Computed values

Q: What does r²SCAN on r²SCAN+rVV10 geometries give for a free-standing (101) slab of tetragonal (P42/nmc) Hf₀.₅Zr₀.₅O₂ with 6 cation layers (3.6 × 3.6 × 5.2 Å indexing cell, Hf,Zr alternating planes, bare, 1 Be_Hf with 1 V_O per 45 Å² cell, dopants in the sub-surface cation layer) (remark: the same calculation in r2SCAN+rVV10 missed its lab check; the doped film is only metastable; the doped film is only metastable with the dopants in the middle; includes a rearrangement of a face with the dopants in the middle)?
A: The E_seg of Be from mid-film, negative = favorable is -0.922 eV per Be.